Computed values

## wurtzite GaN (P6_3mc), complex formed by a substitutional F impurity at the N site and a vacant Ga site, charge 0, spin 1/2, about C1 symmetry, nucleus: N with 3 Ga at 1.92 to 1.93 Å, with the most spin
DD-PBE0 on HSE06 geometries results
¹⁴N Fermi contact hyperfine constant: 34.1 MHz
¹⁴N anisotropic hyperfine constant b (A∥ = a + 2b): 37.3 MHz
quadrupolar coupling constant C_Q for nitrogen-14: 3.94 MHz
net spin within the atom's Voronoi cell: 0.814 electrons

## bare Ru(0001), one impact of a neutral 5 eV F atom, incident along the normal, aimed at a point 0.1 Å from the highest Ru atom, on a line that passes 0.10 Å from Ru at the top and 1.48 Å from Ru 2.0 Å below the top, slab at 0 K, depths below the host's highest atom, negative above it
r²SCAN molecular dynamics results
remark: the total energy wasn't well conserved; one trajectory, not a mean
total kinetic energy of the slab atoms after 82.4 fs: 1.45 eV